Computed values

atomic I adsorbed on Ir(111) precovered with 7.8 CO per nm², 1.03 nm² cell; rev-vdW-DF2 (remark: the layer rearranges into a higher form than its reference, and a lower one may exist); minimum adsorbate–surface I–Ir distance 2.73 Å